ZnLiRbTe₂ in No. 156 by mBJ+SOC → calculated band gap 1.66 eV
TiCuB in Cmcm, -0.75% biaxial strain in the (001) plane by DFT (LDA) → volume 10.2 Å3/atom
HfLiRbF₆ in No. 149 by DFT-HSE06 (remark: doubtful) → hole effective mass (harmonic mean over directions) 6.058 m0
K₄FrBr₅ in No. 71 by PET-MAD-S 1.6+D3(BJ) (machine-learned potential) → bulk elastic modulus 14 GPa